Relaxed structures from a DFT study of Zn at the Σ27 (115)[1-10] symmetric tilt grain boundary in fcc Cu

They can include metastable forms and reference structures, such as a clean host or a free molecule. Learned potentials proposed many of the starting structures, and made any amorphous part.

A periodic cell (Cu215Zn), relaxed in r2SCAN with the first 30 atoms held:
216
Lattice="7.5851 0 0 0 13.1378 0 0 0 24.9664" pbc="T T T"
Cu 0 7.559 0.283
Cu 2.528 7.559 0.283
Cu 5.057 7.559 0.283
Cu 1.264 2.945 0.716
Cu 3.793 2.945 0.716
Cu 6.321 2.945 0.716
Cu 1.264 5.498 1.005
Cu 3.793 5.498 1.005
Cu 6.321 5.498 1.005
Cu 0 10.713 0.956
Cu 2.528 10.713 0.956
Cu 5.057 10.713 0.956
Cu 1.264 12.79 1.396
Cu 3.793 12.79 1.396
Cu 6.321 12.79 1.396
Cu 1.264 6.221 23.57
Cu 3.793 6.221 23.57
Cu 6.321 6.221 23.57
Cu 0 4.144 24.01
Cu 2.528 4.144 24.01
Cu 5.057 4.144 24.01
Cu 1.264 12.067 23.961
Cu 3.793 12.067 23.961
Cu 6.321 12.067 23.961
Cu 1.264 9.514 24.25
Cu 3.793 9.514 24.25
Cu 6.321 9.514 24.25
Cu 0 0.99 24.683
Cu 2.528 0.99 24.683
Cu 5.057 0.99 24.683
Cu 1.262 8.72 2.034
Cu 3.79 8.72 2.033
Cu 6.319 8.72 2.034
Cu 0.003 1.591 2.287
Cu 2.531 1.591 2.287
Cu 5.06 1.591 2.287
Cu 2.526 4.089 2.634
Cu 5.055 4.09 2.634
Cu 7.583 4.089 2.634
Cu 2.522 6.681 3.004
Cu 5.051 6.681 3.005
Cu 7.579 6.681 3.004
Cu 1.263 10.974 3.088
Cu 3.791 10.973 3.088
Cu 6.32 10.974 3.088
Cu 1.266 0.131 3.816
Cu 3.795 0.13 3.814
Cu 6.323 0.131 3.816
Cu 1.261 2.544 4.234
Cu 3.789 2.544 4.233
Cu 6.318 2.544 4.234
Cu 2.522 9.144 4.171
Cu 5.051 9.144 4.171
Cu 7.579 9.144 4.171
Cu 1.257 4.981 4.602
Cu 3.785 4.98 4.602
Cu 6.314 4.981 4.602
Cu 1.251 7.34 5.237
Cu 3.78 7.341 5.236
Cu 6.308 7.341 5.238
Cu 2.525 11.629 5.164
Cu 5.053 11.629 5.164
Cu 7.582 11.628 5.162
Cu 2.525 0.907 5.809
Cu 5.05 0.907 5.808
Cu 7.58 0.907 5.811
Cu 2.518 3.295 6.238
Cu 5.044 3.295 6.238
Cu 7.573 3.295 6.238
Cu 1.254 9.861 6.24
Cu 3.782 9.861 6.241
Cu 6.311 9.861 6.241
Cu 2.514 5.681 6.668
Cu 5.04 5.681 6.668
Cu 7.569 5.681 6.67
Cu 1.256 12.383 7.241
Cu 3.784 12.385 7.244
Cu 6.313 12.382 7.241
Cu 2.51 8.094 7.32
Cu 5.039 8.094 7.32
Cu 7.567 8.094 7.32
Cu 1.26 1.606 7.866
Cu 3.78 1.608 7.876
Cu 6.299 1.605 7.867
Cu 1.25 4.05 8.243
Cu 3.773 4.042 8.248
Cu 6.296 4.05 8.242
Cu 2.514 10.579 8.31
Cu 5.042 10.579 8.31
Cu 7.571 10.578 8.31
Cu 1.242 6.455 8.671
Cu 3.77 6.452 8.67
Cu 6.298 6.455 8.67
Cu 1.244 8.749 9.398
Cu 3.772 8.749 9.397
Cu 6.301 8.749 9.398
Cu 2.516 13.041 9.475
Cu 5.041 13.04 9.475
Cu 7.571 13.019 9.47
Cu 2.521 2.491 9.855
Cu 5.028 2.491 9.856
Zn 7.567 2.479 9.856
Cu 2.504 4.993 10.204
Cu 5.03 4.992 10.204
Cu 7.56 5.003 10.207
Cu 1.248 11.003 10.449
Cu 3.775 11.004 10.447
Cu 6.303 11.003 10.45
Cu 1.247 6.936 11.095
Cu 3.773 6.936 11.093
Cu 6.298 6.936 11.095
Cu 1.257 1.064 11.494
Cu 3.775 1.071 11.485
Cu 6.294 1.063 11.494
Cu 2.507 9.016 11.531
Cu 5.034 9.016 11.531
Cu 7.563 9.013 11.532
Cu 1.244 3.643 11.789
Cu 3.767 3.633 11.779
Cu 6.29 3.643 11.789
Cu 2.511 12.144 12.212
Cu 5.037 12.144 12.212
Cu 7.567 12.145 12.212
Cu 2.512 5.597 12.773
Cu 5.037 5.597 12.773
Cu 7.567 5.599 12.774
Cu 1.24 10.195 13.215
Cu 3.768 10.195 13.216
Cu 6.297 10.196 13.215
Cu 2.505 2.429 13.449
Cu 5.031 2.429 13.449
Cu 7.561 2.43 13.448
Cu 1.25 7.651 13.499
Cu 3.778 7.651 13.497
Cu 6.306 7.651 13.499
Cu 1.245 0.353 13.888
Cu 3.773 0.352 13.886
Cu 6.302 0.353 13.888
Cu 1.247 4.429 14.52
Cu 3.775 4.428 14.52
Cu 6.303 4.429 14.52
Cu 2.502 11.555 14.782
Cu 5.031 11.555 14.783
Cu 7.559 11.555 14.782
Cu 2.512 9.058 15.13
Cu 5.041 9.058 15.13
Cu 7.569 9.058 15.13
Cu 2.516 6.469 15.492
Cu 5.045 6.469 15.492
Cu 7.573 6.469 15.493
Cu 1.241 2.173 15.579
Cu 3.77 2.172 15.579
Cu 6.298 2.173 15.579
Cu 1.237 13.017 16.31
Cu 3.765 13.016 16.309
Cu 6.294 13.017 16.31
Cu 2.513 4.006 16.659
Cu 5.041 4.006 16.659
Cu 7.57 4.006 16.659
Cu 1.246 10.606 16.729
Cu 3.775 10.607 16.728
Cu 6.303 10.606 16.729
Cu 1.254 8.17 17.094
Cu 3.783 8.17 17.093
Cu 6.311 8.17 17.093
Cu 2.508 1.519 17.657
Cu 5.037 1.519 17.657
Cu 7.565 1.519 17.657
Cu 1.258 5.811 17.722
Cu 3.786 5.811 17.722
Cu 6.314 5.811 17.722
Cu 2.51 12.242 18.306
Cu 5.038 12.242 18.306
Cu 7.567 12.242 18.306
Cu 1.253 3.29 18.726
Cu 3.782 3.29 18.726
Cu 6.31 3.291 18.726
Cu 2.519 9.857 18.73
Cu 5.047 9.857 18.73
Cu 7.575 9.857 18.731
Cu 2.526 7.471 19.154
Cu 5.055 7.471 19.154
Cu 7.583 7.471 19.154
Cu 1.25 0.765 19.736
Cu 3.778 0.765 19.736
Cu 6.306 0.765 19.736
Cu 2.527 5.058 19.802
Cu 5.055 5.058 19.802
Cu 7.583 5.058 19.802
Cu 1.254 11.543 20.368
Cu 3.783 11.543 20.368
Cu 6.311 11.543 20.368
Cu 1.262 9.107 20.733
Cu 3.79 9.107 20.733
Cu 6.318 9.107 20.733
Cu 2.522 2.573 20.793
Cu 5.05 2.573 20.793
Cu 7.579 2.573 20.793
Cu 1.271 6.698 21.15
Cu 3.799 6.698 21.15
Cu 6.327 6.698 21.15
Cu 1.264 4.403 21.879
Cu 3.792 4.403 21.879
Cu 6.321 4.403 21.879
Cu 2.521 0.106 21.965
Cu 5.049 0.106 21.965
Cu 7.578 0.106 21.965
Cu 2.525 10.654 22.334
Cu 5.054 10.654 22.334
Cu 7.582 10.654 22.334
Cu 0.004 8.159 22.679
Cu 2.533 8.159 22.679
Cu 5.061 8.159 22.679
Cu 1.261 2.147 22.93
Cu 3.79 2.147 22.93
Cu 6.318 2.147 22.93

A periodic cell (Cu215Zn), relaxed in r2SCAN with the first 30 atoms held:
216
Lattice="7.5851 0 0 0 13.1378 0 0 0 24.9664" pbc="T T T"
Cu 0 7.559 0.283
Cu 2.528 7.559 0.283
Cu 5.057 7.559 0.283
Cu 1.264 2.945 0.716
Cu 3.793 2.945 0.716
Cu 6.321 2.945 0.716
Cu 1.264 5.498 1.005
Cu 3.793 5.498 1.005
Cu 6.321 5.498 1.005
Cu 0 10.713 0.956
Cu 2.528 10.713 0.956
Cu 5.057 10.713 0.956
Cu 1.264 12.79 1.396
Cu 3.793 12.79 1.396
Cu 6.321 12.79 1.396
Cu 1.264 6.221 23.57
Cu 3.793 6.221 23.57
Cu 6.321 6.221 23.57
Cu 0 4.144 24.01
Cu 2.528 4.144 24.01
Cu 5.057 4.144 24.01
Cu 1.264 12.067 23.961
Cu 3.793 12.067 23.961
Cu 6.321 12.067 23.961
Cu 1.264 9.514 24.25
Cu 3.793 9.514 24.25
Cu 6.321 9.514 24.25
Cu 0 0.99 24.683
Cu 2.528 0.99 24.683
Cu 5.057 0.99 24.683
Cu 1.262 8.72 2.033
Cu 3.79 8.72 2.032
Cu 6.319 8.72 2.033
Cu 0.003 1.591 2.287
Cu 2.532 1.591 2.287
Cu 5.06 1.591 2.288
Cu 2.526 4.089 2.633
Cu 5.055 4.089 2.633
Cu 7.583 4.089 2.633
Cu 2.523 6.68 3.002
Cu 5.051 6.68 3.002
Cu 7.58 6.68 3.002
Cu 1.263 10.974 3.089
Cu 3.791 10.974 3.089
Cu 6.32 10.974 3.089
Cu 1.266 0.132 3.816
Cu 3.794 0.133 3.817
Cu 6.323 0.133 3.817
Cu 1.262 2.544 4.234
Cu 3.79 2.545 4.234
Cu 6.319 2.545 4.234
Cu 2.522 9.142 4.17
Cu 5.051 9.142 4.168
Cu 7.579 9.142 4.17
Cu 1.257 4.979 4.601
Cu 3.786 4.98 4.6
Cu 6.313 4.98 4.6
Cu 1.251 7.337 5.234
Cu 3.78 7.338 5.233
Cu 6.308 7.338 5.233
Cu 2.525 11.631 5.164
Cu 5.053 11.632 5.163
Cu 7.582 11.631 5.164
Cu 2.523 0.911 5.811
Cu 5.052 0.912 5.811
Cu 7.581 0.911 5.811
Cu 2.518 3.295 6.24
Cu 5.046 3.297 6.24
Cu 7.575 3.295 6.24
Cu 1.254 9.86 6.237
Cu 3.783 9.86 6.234
Cu 6.31 9.86 6.234
Cu 2.515 5.678 6.667
Cu 5.041 5.68 6.668
Cu 7.567 5.678 6.667
Cu 1.256 12.388 7.24
Cu 3.785 12.39 7.239
Cu 6.313 12.39 7.239
Cu 2.512 8.093 7.313
Cu 5.039 8.093 7.314
Cu 7.566 8.093 7.313
Cu 1.252 1.61 7.875
Cu 3.78 1.612 7.875
Cu 6.309 1.613 7.875
Cu 1.246 4.041 8.248
Cu 3.775 4.044 8.248
Cu 6.302 4.044 8.248
Cu 2.516 10.584 8.299
Cu 5.042 10.582 8.297
Cu 7.569 10.584 8.299
Cu 1.242 6.452 8.658
Cu 3.771 6.456 8.669
Cu 6.297 6.456 8.669
Cu 1.244 8.763 9.382
Cu 3.774 8.755 9.389
Cu 6.298 8.755 9.389
Cu 5.043 13.05 9.463
Cu 2.515 13.05 9.463
Cu 7.571 13.051 9.463
Cu 2.51 2.49 9.85
Cu 5.039 2.491 9.849
Cu 7.568 2.49 9.85
Cu 2.509 4.987 10.197
Cu 5.032 4.992 10.202
Cu 7.555 4.987 10.197
Cu 1.247 11.025 10.431
Cu 3.776 11.021 10.431
Cu 6.303 11.022 10.431
Zn 1.244 6.948 11.1
Cu 3.786 6.943 11.095
Cu 6.287 6.943 11.095
Cu 1.248 1.062 11.473
Cu 3.777 1.065 11.474
Cu 6.304 1.065 11.474
Cu 2.512 9.047 11.519
Cu 5.034 9.036 11.523
Cu 7.556 9.046 11.519
Cu 1.238 3.622 11.765
Cu 3.768 3.623 11.766
Cu 6.294 3.623 11.766
Cu 2.51 12.14 12.209
Cu 5.038 12.14 12.208
Cu 7.566 12.14 12.209
Cu 2.517 5.577 12.776
Cu 5.037 5.581 12.77
Cu 7.558 5.577 12.776
Cu 1.239 10.192 13.222
Cu 3.769 10.194 13.222
Cu 6.295 10.193 13.222
Cu 2.503 2.438 13.444
Cu 5.031 2.435 13.444
Cu 7.56 2.438 13.444
Cu 1.248 7.64 13.52
Cu 3.777 7.648 13.497
Cu 6.304 7.647 13.496
Cu 1.244 0.358 13.877
Cu 3.772 0.357 13.878
Cu 6.3 0.357 13.878
Cu 1.246 4.432 14.53
Cu 3.777 4.428 14.531
Cu 6.3 4.429 14.531
Cu 2.502 11.56 14.78
Cu 5.03 11.559 14.781
Cu 7.559 11.56 14.78
Cu 2.514 9.06 15.132
Cu 5.04 9.058 15.132
Cu 7.567 9.059 15.132
Cu 2.517 6.469 15.499
Cu 5.044 6.471 15.495
Cu 7.571 6.468 15.499
Cu 1.24 2.173 15.575
Cu 3.768 2.172 15.575
Cu 6.297 2.172 15.575
Cu 1.236 13.019 16.305
Cu 3.764 13.019 16.306
Cu 6.293 13.019 16.306
Cu 2.513 4.002 16.665
Cu 5.041 4.002 16.667
Cu 7.569 4.002 16.666
Cu 1.246 10.609 16.727
Cu 3.774 10.609 16.727
Cu 6.302 10.609 16.727
Cu 1.254 8.171 17.094
Cu 3.782 8.171 17.096
Cu 6.31 8.171 17.096
Cu 2.507 1.519 17.654
Cu 5.036 1.52 17.654
Cu 7.565 1.52 17.654
Cu 1.257 5.811 17.724
Cu 3.785 5.811 17.724
Cu 6.313 5.811 17.724
Cu 2.509 12.244 18.303
Cu 5.038 12.244 18.303
Cu 7.566 12.244 18.303
Cu 1.253 3.287 18.731
Cu 3.781 3.287 18.732
Cu 6.31 3.287 18.732
Cu 2.518 9.858 18.729
Cu 5.046 9.858 18.729
Cu 7.575 9.858 18.729
Cu 2.526 7.472 19.155
Cu 5.054 7.472 19.156
Cu 7.583 7.472 19.155
Cu 1.249 0.765 19.735
Cu 3.778 0.765 19.734
Cu 6.306 0.765 19.734
Cu 2.526 5.058 19.803
Cu 5.054 5.058 19.802
Cu 7.583 5.058 19.802
Cu 1.254 11.544 20.366
Cu 3.783 11.544 20.366
Cu 6.311 11.544 20.366
Cu 1.262 9.108 20.732
Cu 3.79 9.108 20.732
Cu 6.318 9.108 20.732
Cu 2.521 2.571 20.797
Cu 5.05 2.571 20.797
Cu 7.578 2.571 20.796
Cu 1.27 6.698 21.15
Cu 3.798 6.698 21.15
Cu 6.327 6.698 21.15
Cu 1.263 4.403 21.879
Cu 3.792 4.403 21.879
Cu 6.32 4.403 21.879
Cu 2.521 0.106 21.964
Cu 5.049 0.106 21.964
Cu 7.578 0.106 21.964
Cu 2.525 10.655 22.333
Cu 5.053 10.655 22.333
Cu 7.582 10.655 22.333
Cu 0.004 8.159 22.679
Cu 2.533 8.159 22.679
Cu 5.061 8.159 22.679
Cu 1.261 2.147 22.932
Cu 3.79 2.147 22.932
Cu 6.318 2.147 22.932

A periodic cell (Cu215Zn), relaxed in r2SCAN with the first 30 atoms held:
216
Lattice="7.5851 0 0 0 13.1378 0 0 0 24.9664" pbc="T T T"
Cu 0 7.559 0.283
Cu 2.528 7.559 0.283
Cu 5.057 7.559 0.283
Cu 1.264 2.945 0.716
Cu 3.793 2.945 0.716
Cu 6.321 2.945 0.716
Cu 1.264 5.498 1.005
Cu 3.793 5.498 1.005
Cu 6.321 5.498 1.005
Cu 0 10.713 0.956
Cu 2.528 10.713 0.956
Cu 5.057 10.713 0.956
Cu 1.264 12.79 1.396
Cu 3.793 12.79 1.396
Cu 6.321 12.79 1.396
Cu 1.264 6.221 23.57
Cu 3.793 6.221 23.57
Cu 6.321 6.221 23.57
Cu 0 4.144 24.01
Cu 2.528 4.144 24.01
Cu 5.057 4.144 24.01
Cu 1.264 12.067 23.961
Cu 3.793 12.067 23.961
Cu 6.321 12.067 23.961
Cu 1.264 9.514 24.25
Cu 3.793 9.514 24.25
Cu 6.321 9.514 24.25
Cu 0 0.99 24.683
Cu 2.528 0.99 24.683
Cu 5.057 0.99 24.683
Cu 1.261 8.72 2.033
Cu 3.79 8.72 2.033
Cu 6.318 8.72 2.033
Cu 0.003 1.591 2.287
Cu 2.531 1.591 2.287
Cu 5.06 1.591 2.287
Cu 2.526 4.089 2.633
Cu 5.054 4.089 2.633
Cu 7.582 4.089 2.633
Cu 2.522 6.68 3.003
Cu 5.05 6.681 3.003
Cu 7.579 6.681 3.004
Cu 1.262 10.975 3.089
Cu 3.791 10.975 3.089
Cu 6.319 10.975 3.089
Cu 1.265 0.133 3.817
Cu 3.794 0.133 3.817
Cu 6.322 0.133 3.817
Cu 1.26 2.544 4.234
Cu 3.789 2.544 4.232
Cu 6.318 2.544 4.234
Cu 2.522 9.144 4.17
Cu 5.05 9.144 4.17
Cu 7.578 9.143 4.17
Cu 1.256 4.98 4.601
Cu 3.784 4.981 4.599
Cu 6.312 4.981 4.601
Cu 1.251 7.34 5.236
Cu 3.779 7.34 5.235
Cu 6.307 7.34 5.236
Cu 2.524 11.633 5.164
Cu 5.053 11.633 5.164
Cu 7.581 11.632 5.164
Cu 2.523 0.911 5.813
Cu 5.051 0.911 5.813
Cu 7.579 0.91 5.813
Cu 2.519 3.296 6.237
Cu 5.042 3.296 6.236
Cu 7.573 3.295 6.24
Cu 1.253 9.863 6.237
Cu 3.781 9.865 6.236
Cu 6.31 9.863 6.237
Cu 2.513 5.681 6.666
Cu 5.038 5.681 6.666
Cu 7.568 5.68 6.668
Cu 1.256 12.387 7.243
Cu 3.784 12.389 7.244
Cu 6.312 12.387 7.243
Cu 2.511 8.097 7.315
Cu 5.036 8.097 7.315
Cu 7.566 8.096 7.316
Cu 1.25 1.609 7.878
Cu 3.779 1.612 7.878
Cu 6.306 1.609 7.878
Cu 1.251 4.041 8.241
Cu 3.772 4.045 8.248
Cu 6.292 4.04 8.241
Cu 2.513 10.581 8.304
Cu 5.041 10.582 8.304
Cu 7.57 10.582 8.304
Cu 1.248 6.461 8.664
Cu 3.769 6.456 8.669
Cu 6.288 6.461 8.664
Cu 1.243 8.756 9.394
Cu 3.771 8.753 9.394
Cu 6.3 8.756 9.394
Cu 2.514 13.048 9.471
Cu 5.041 13.048 9.471
Cu 7.57 13.042 9.469
Cu 2.51 2.492 9.854
Cu 5.035 2.492 9.854
Cu 7.565 2.48 9.854
Cu 2.511 4.993 10.207
Cu 5.021 4.993 10.207
Zn 7.56 4.992 10.206
Cu 1.246 11.013 10.44
Cu 3.774 11.015 10.438
Cu 6.303 11.013 10.44
Cu 3.772 6.945 11.093
Cu 1.252 6.95 11.098
Cu 6.291 6.95 11.098
Cu 1.248 1.066 11.479
Cu 3.775 1.071 11.481
Cu 6.302 1.066 11.479
Cu 2.507 9.03 11.526
Cu 5.031 9.031 11.526
Cu 7.562 9.025 11.528
Cu 1.244 3.622 11.785
Cu 3.766 3.627 11.781
Cu 6.288 3.621 11.785
Cu 2.51 12.146 12.208
Cu 5.037 12.145 12.208
Cu 7.566 12.145 12.209
Cu 2.511 5.594 12.772
Cu 5.037 5.594 12.771
Cu 7.566 5.598 12.782
Cu 1.239 10.198 13.216
Cu 3.767 10.198 13.218
Cu 6.295 10.198 13.216
Cu 7.559 2.426 13.45
Cu 2.505 2.425 13.452
Cu 5.029 2.425 13.452
Cu 1.249 7.654 13.497
Cu 3.777 7.653 13.494
Cu 6.305 7.654 13.496
Cu 1.243 0.351 13.883
Cu 3.771 0.35 13.883
Cu 6.3 0.351 13.883
Cu 1.247 4.425 14.521
Cu 3.775 4.426 14.521
Cu 6.302 4.425 14.52
Cu 2.501 11.555 14.783
Cu 5.029 11.555 14.784
Cu 7.558 11.555 14.783
Cu 2.511 9.058 15.129
Cu 5.04 9.058 15.13
Cu 7.568 9.059 15.13
Cu 2.517 6.469 15.49
Cu 5.044 6.468 15.49
Cu 7.573 6.468 15.492
Cu 1.24 2.17 15.58
Cu 3.769 2.171 15.581
Cu 6.297 2.17 15.58
Cu 1.235 13.015 16.309
Cu 3.764 13.016 16.309
Cu 6.292 13.016 16.309
Cu 2.512 4.005 16.659
Cu 5.041 4.005 16.659
Cu 7.569 4.005 16.658
Cu 1.245 10.606 16.729
Cu 3.773 10.605 16.729
Cu 6.302 10.606 16.729
Cu 1.254 8.169 17.093
Cu 3.782 8.169 17.093
Cu 6.31 8.169 17.093
Cu 2.507 1.518 17.657
Cu 5.036 1.518 17.658
Cu 7.564 1.518 17.657
Cu 1.257 5.81 17.721
Cu 3.785 5.81 17.721
Cu 6.314 5.81 17.722
Cu 2.509 12.241 18.305
Cu 5.037 12.241 18.306
Cu 7.566 12.241 18.306
Cu 1.252 3.289 18.726
Cu 3.781 3.289 18.726
Cu 6.309 3.289 18.726
Cu 2.518 9.856 18.73
Cu 5.046 9.856 18.73
Cu 7.575 9.856 18.73
Cu 2.526 7.471 19.154
Cu 5.054 7.471 19.154
Cu 7.583 7.47 19.154
Cu 1.249 0.764 19.736
Cu 3.777 0.764 19.737
Cu 6.306 0.764 19.736
Cu 2.526 5.057 19.802
Cu 5.054 5.057 19.802
Cu 7.583 5.057 19.802
Cu 1.254 11.542 20.367
Cu 3.782 11.542 20.368
Cu 6.31 11.542 20.367
Cu 1.262 9.107 20.733
Cu 3.79 9.107 20.732
Cu 6.319 9.107 20.732
Cu 2.521 2.572 20.793
Cu 5.05 2.573 20.793
Cu 7.578 2.572 20.793
Cu 1.27 6.697 21.15
Cu 6.327 6.697 21.15
Cu 3.798 6.697 21.15
Cu 1.263 4.403 21.879
Cu 3.792 4.403 21.879
Cu 6.32 4.403 21.879
Cu 2.52 0.106 21.965
Cu 5.049 0.105 21.964
Cu 7.577 0.105 21.964
Cu 2.525 10.654 22.334
Cu 5.053 10.654 22.334
Cu 7.582 10.654 22.334
Cu 0.004 8.158 22.679
Cu 2.533 8.158 22.679
Cu 5.061 8.158 22.679
Cu 1.261 2.147 22.93
Cu 3.79 2.147 22.931
Cu 6.318 2.147 22.93

A periodic cell (Cu215Zn), relaxed in r2SCAN with the first 30 atoms held:
216
Lattice="7.5851 0 0 0 13.1378 0 0 0 24.9664" pbc="T T T"
Cu 0 7.559 0.283
Cu 2.528 7.559 0.283
Cu 5.057 7.559 0.283
Cu 1.264 2.945 0.716
Cu 3.793 2.945 0.716
Cu 6.321 2.945 0.716
Cu 1.264 5.498 1.005
Cu 3.793 5.498 1.005
Cu 6.321 5.498 1.005
Cu 0 10.713 0.956
Cu 2.528 10.713 0.956
Cu 5.057 10.713 0.956
Cu 1.264 12.79 1.396
Cu 3.793 12.79 1.396
Cu 6.321 12.79 1.396
Cu 1.264 6.221 23.57
Cu 3.793 6.221 23.57
Cu 6.321 6.221 23.57
Cu 0 4.144 24.01
Cu 2.528 4.144 24.01
Cu 5.057 4.144 24.01
Cu 1.264 12.067 23.961
Cu 3.793 12.067 23.961
Cu 6.321 12.067 23.961
Cu 1.264 9.514 24.25
Cu 3.793 9.514 24.25
Cu 6.321 9.514 24.25
Cu 0 0.99 24.683
Cu 2.528 0.99 24.683
Cu 5.057 0.99 24.683
Cu 1.262 8.719 2.035
Cu 3.79 8.719 2.035
Cu 6.319 8.719 2.035
Cu 0.003 1.59 2.287
Cu 2.531 1.59 2.287
Cu 5.06 1.591 2.288
Cu 2.526 4.088 2.632
Cu 5.055 4.088 2.632
Cu 7.583 4.088 2.632
Cu 2.523 6.679 3.003
Cu 5.051 6.679 3
Cu 7.579 6.679 3.003
Cu 1.262 10.973 3.089
Cu 3.79 10.973 3.089
Cu 6.32 10.973 3.089
Cu 1.265 0.13 3.817
Cu 3.793 0.132 3.817
Cu 6.322 0.131 3.817
Cu 1.261 2.542 4.234
Cu 3.789 2.543 4.234
Cu 6.318 2.543 4.234
Cu 2.522 9.142 4.174
Cu 5.05 9.144 4.173
Cu 7.578 9.142 4.174
Cu 1.257 4.976 4.599
Cu 3.786 4.978 4.599
Cu 6.313 4.977 4.599
Cu 1.251 7.334 5.232
Cu 3.781 7.336 5.231
Cu 6.306 7.335 5.23
Cu 2.524 11.629 5.165
Cu 5.053 11.63 5.163
Cu 7.581 11.629 5.165
Cu 2.522 0.907 5.813
Cu 5.051 0.91 5.812
Cu 7.58 0.907 5.813
Cu 2.517 3.29 6.24
Cu 5.046 3.293 6.24
Cu 7.574 3.29 6.24
Cu 1.252 9.862 6.242
Cu 3.782 9.862 6.242
Cu 6.308 9.863 6.241
Cu 2.513 5.673 6.663
Cu 5.04 5.677 6.666
Cu 7.567 5.672 6.663
Cu 1.256 12.384 7.243
Cu 3.787 12.387 7.241
Cu 6.31 12.387 7.24
Cu 2.515 8.085 7.307
Cu 5.038 8.091 7.315
Cu 7.56 8.085 7.307
Cu 1.251 1.601 7.88
Cu 3.779 1.603 7.88
Cu 6.308 1.604 7.88
Cu 1.245 4.031 8.247
Cu 3.774 4.038 8.246
Cu 6.302 4.038 8.246
Cu 2.521 10.589 8.312
Cu 5.042 10.583 8.313
Cu 7.562 10.59 8.312
Cu 1.24 6.436 8.659
Cu 3.771 6.448 8.667
Cu 6.296 6.448 8.667
Zn 1.243 8.744 9.402
Cu 3.785 8.745 9.401
Cu 6.287 8.745 9.401
Cu 2.516 13.036 9.476
Cu 5.044 13.035 9.478
Cu 7.571 13.037 9.476
Cu 2.511 2.485 9.849
Cu 5.039 2.487 9.848
Cu 7.567 2.485 9.85
Cu 2.504 4.983 10.195
Cu 5.031 4.984 10.196
Cu 7.559 4.983 10.196
Cu 1.247 11.01 10.461
Cu 3.776 10.996 10.461
Cu 6.303 10.996 10.461
Cu 1.244 6.912 11.103
Cu 3.775 6.919 11.094
Cu 6.298 6.919 11.094
Cu 1.248 1.075 11.479
Cu 3.777 1.075 11.479
Cu 6.304 1.076 11.479
Cu 5.034 8.998 11.544
Cu 2.511 8.993 11.553
Cu 7.557 8.994 11.553
Cu 1.239 3.629 11.766
Cu 3.768 3.626 11.765
Cu 6.295 3.627 11.766
Cu 2.512 12.158 12.213
Cu 5.039 12.159 12.211
Cu 7.567 12.158 12.213
Cu 2.512 5.579 12.773
Cu 5.038 5.578 12.772
Cu 7.564 5.579 12.774
Cu 1.24 10.203 13.211
Cu 3.77 10.204 13.211
Cu 6.295 10.204 13.211
Cu 2.504 2.448 13.449
Cu 5.032 2.447 13.45
Cu 7.56 2.448 13.449
Cu 1.25 7.64 13.504
Cu 3.779 7.641 13.5
Cu 6.306 7.641 13.5
Cu 1.245 0.368 13.883
Cu 3.773 0.368 13.883
Cu 6.302 0.368 13.883
Cu 1.246 4.44 14.534
Cu 3.775 4.439 14.536
Cu 6.303 4.439 14.536
Cu 2.502 11.565 14.777
Cu 5.03 11.566 14.777
Cu 7.559 11.564 14.777
Cu 2.513 9.064 15.124
Cu 5.041 9.064 15.123
Cu 7.569 9.064 15.124
Cu 2.517 6.477 15.501
Cu 5.045 6.477 15.499
Cu 7.573 6.477 15.501
Cu 1.241 2.18 15.579
Cu 3.769 2.179 15.58
Cu 6.298 2.179 15.58
Cu 1.236 13.023 16.306
Cu 3.764 13.023 16.306
Cu 6.292 13.023 16.306
Cu 2.513 4.007 16.669
Cu 5.041 4.007 16.67
Cu 7.57 4.007 16.669
Cu 1.246 10.612 16.723
Cu 3.775 10.613 16.724
Cu 6.302 10.613 16.724
Cu 1.255 8.177 17.092
Cu 3.783 8.178 17.092
Cu 6.311 8.178 17.093
Cu 2.508 1.522 17.656
Cu 5.036 1.522 17.657
Cu 7.565 1.522 17.656
Cu 1.257 5.817 17.724
Cu 3.786 5.817 17.724
Cu 6.314 5.817 17.724
Cu 2.509 12.246 18.302
Cu 5.038 12.247 18.303
Cu 7.566 12.246 18.302
Cu 1.253 3.289 18.733
Cu 3.781 3.289 18.733
Cu 6.31 3.289 18.733
Cu 2.519 9.861 18.727
Cu 5.047 9.862 18.728
Cu 7.575 9.861 18.727
Cu 2.526 7.476 19.154
Cu 5.055 7.477 19.154
Cu 7.583 7.476 19.154
Cu 1.249 0.766 19.736
Cu 3.778 0.767 19.736
Cu 6.306 0.767 19.736
Cu 2.526 5.061 19.802
Cu 5.055 5.061 19.802
Cu 7.583 5.061 19.802
Cu 1.254 11.545 20.366
Cu 3.782 11.545 20.366
Cu 6.311 11.545 20.366
Cu 1.262 9.11 20.731
Cu 3.79 9.11 20.731
Cu 6.319 9.11 20.731
Cu 2.521 2.573 20.797
Cu 5.05 2.573 20.797
Cu 7.578 2.573 20.797
Cu 1.27 6.7 21.149
Cu 3.799 6.7 21.15
Cu 6.327 6.7 21.149
Cu 1.263 4.405 21.878
Cu 3.792 4.405 21.879
Cu 6.32 4.405 21.879
Cu 2.521 0.107 21.965
Cu 5.05 0.107 21.965
Cu 7.578 0.107 21.965
Cu 2.525 10.656 22.333
Cu 5.053 10.656 22.332
Cu 7.582 10.656 22.333
Cu 0.004 8.16 22.678
Cu 2.533 8.16 22.679
Cu 5.061 8.16 22.678
Cu 1.261 2.148 22.932
Cu 3.79 2.148 22.932
Cu 6.318 2.148 22.932
